First-principles data

Na2TlYBr6 in R3 by r2SCAN+rVV10 shifted to the HSE06 gap -> RI (long-wavelength limit) 1.85, ion-clamped dielectric constant 3.41, index of refraction at 589 nm 1.90, double refraction at long wavelengths 0.012, birefringence (λ = 589 nm) 0.012, V_d 24
cubic Cs2PbGeCl6 in Fm-3m, #225 by r2SCAN shifted to the HSE06 gap + SOC -> RI (long-wavelength limit) 2.16, ion-clamped dielectric constant 4.68, index of refraction at 589 nm 2.39, optical absorption edge at 1 μm⁻¹ (direct transitions only) 1.30 eV, calculated absorption onset relative to the band gap 0.14 eV, optical absorption edge at 10 μm⁻¹ (direct transitions only) 2.61 eV
orthorhombic Ba3Pb2(BO3)3Cl in C222_1, #20 by r2SCAN shifted to the HSE06 gap + SOC -> RI (long-wavelength limit) 1.91, ion-clamped dielectric constant 3.66, index of refraction at 589 nm 1.96, double refraction at long wavelengths 0.014, birefringence (λ = 589 nm) 0.014, V_d 26
LiSr2AgO4 in P4/mmm by r2SCAN shifted to the HSE06 gap -> RI (long-wavelength limit) 2.12, ion-clamped dielectric constant 4.49, index of refraction at 589 nm 2.24, double refraction at long wavelengths 0.394, birefringence (λ = 589 nm) 0.524, optical absorption edge at 1 μm⁻¹ (direct transitions only) 3.09 eV
monoclinic Ba2CrH7 in C2/c, #15 by r2SCAN shifted to the HSE06 gap -> RI (long-wavelength limit) 1.92, ion-clamped dielectric constant 3.69, index of refraction at 589 nm 1.98, double refraction at long wavelengths 0.023, birefringence (λ = 589 nm) 0.027, V_d 21
monoclinic BaHf2O5 in C2/m, #12 by r2SCAN shifted to the HSE06 gap -> RI (long-wavelength limit) 1.95, ion-clamped dielectric constant 3.78, index of refraction at 589 nm 1.98, double refraction at long wavelengths 0.014, birefringence (λ = 589 nm) 0.015, V_d 45
triclinic BaCr2PaO8 in P-1, #2 by r2SCAN+U shifted to the HSE06 gap -> RI (long-wavelength limit) 2.00, ion-clamped dielectric constant 3.99, index of refraction at 589 nm 2.22, double refraction at long wavelengths 0.076, birefringence (λ = 589 nm) 0.269, optical absorption edge at 1 μm⁻¹ (direct transitions only) 2.19 eV
tetragonal K2BaNpF8 in I-4m2, #119 by r2SCAN shifted to the HSE06 gap -> RI (long-wavelength limit) 1.48, ion-clamped dielectric constant 2.19, index of refraction at 589 nm 1.49, double refraction at long wavelengths 0.005, birefringence (λ = 589 nm) 0.005, V_d 85